Calculated properties

Q: What does GFN1-xTB (tight binding) give for In₄NAs₃ in P3m1, no. 156 (+3% uniaxial strain along [0001], other dimensions held)?
A: The strain-induced change in total energy is 6.948 meV per atom and the axial stress under uniaxial loading (tensile positive) is 2.749 GPa.

Task: estimate the MACE-MPA-0 (machine-learned potential) result for Lu₃ScGe₄ in Cm, no. 8 (-1% biaxial strain in the (010) plane).
Answer: strain-induced change in total energy 2.213 meV per atom and mean in-plane stress (negative in compression) -1.718 GPa

Q: What does rVV10 give for C4H9NO2Se in P-1 (+0.5% uniaxial strain along [010])?
A: The strain-induced change in total energy is -0.030 meV per atom and the axial stress under uniaxial loading (tensile positive) is 0.212 GPa.

Task: estimate the MACE-MPA-0 (machine-learned potential) result for ordered Sn₀.₆₂₅Si₀.₃₇₅ in P4̄m2, no. 115 (+3.38% shear strain between [110] and [001]).
Answer: strain-induced change in total energy 1.988 meV per atom and shear stress τ 0.654 GPa

Task: estimate the r2SCAN-L result for Cd₃In in Pm3̄m, no. 221 (+0.8% biaxial strain in the (001) plane) (remark: doubtful).
Answer: strain-induced change in total energy 0.580 meV per atom

Q: What does DFT-r2SCAN give for ScPb₂TaO₆ in P4/mbm, no. 127 (-2% uniaxial strain along [100])?
A: The strain-induced change in total energy is 4.026 meV per atom and the axial stress under uniaxial loading (tensile positive) is -4.604 GPa.

Q: What does r2SCAN+D3(BJ) give for orthorhombic mercuric oxide (-1.5% uniaxial strain along [100])?
A: The strain-induced change in total energy is 1.051 meV per atom and the axial stress under uniaxial loading (tensile positive) is -1.345 GPa.

Task: estimate the DFT-r2SCAN result for Cu₄Zn₅ in I4/mmm, no. 139 (-1% biaxial strain in the (001) plane) (remark: doubtful).
Answer: strain-induced change in total energy 0.373 meV per atom

Task: estimate the EAM (force field) result for Fe3Co4Ni5 in Pmm2 (+1.5% biaxial strain in the (001) plane).
Answer: strain-induced change in total energy 1.630 meV per atom and mean in-plane stress (negative in compression) 1.450 GPa

Q: What does MACE-MPA-0 (machine-learned potential) give for Mn₄NiC₂As in P6̄m2, no. 187 (+1.6% biaxial strain in the (11-20) plane, other dimensions held)?
A: The strain-induced change in total energy is 2.878 meV per atom and the mean in-plane stress (negative in compression) is 2.575 GPa.

Task: estimate the EAM (force field) result for Mo2Ni in I4/mcm (+1.6% biaxial strain in the (001) plane, other dimensions held).
Answer: strain-induced change in total energy 13.29 meV per atom and mean in-plane stress (negative in compression) 9.056 GPa

Task: estimate the PET-OMat-S (machine-learned potential) result for antiperovskite La3InN in Pm-3m (+1.5% biaxial strain in the (001) plane).
Answer: strain-induced change in total energy 4.979 meV per atom and mean in-plane stress (negative in compression) 1.907 GPa

Q: What does SevenNet-l3i5 (machine-learned potential) give for VSn in P6/mmm (-1% biaxial strain in the (10-10) plane)?
A: The strain-induced change in total energy is 2.183 meV per atom and the mean in-plane stress (negative in compression) is -1.765 GPa.

Q: What does DFT (LDA) give for rock-salt yttrium nitride in Fm3̄m, no. 225 (+1% uniaxial strain along [001])?
A: The strain-induced change in total energy is 1.444 meV per atom and the axial stress under uniaxial loading (tensile positive) is 3.241 GPa.

Task: estimate the N12 result for B1 gallium nitride (-0.75% biaxial strain in the (110) plane).
Answer: strain-induced change in total energy 1.153 meV per atom and mean in-plane stress (negative in compression) -3.729 GPa

Task: estimate the SevenNet-l3i5 (machine-learned potential) result for B20 CrGe in P213 (-0.75% uniaxial strain along [111]).
Answer: strain-induced change in total energy 0.435 meV per atom and axial stress under uniaxial loading (tensile positive) -1.352 GPa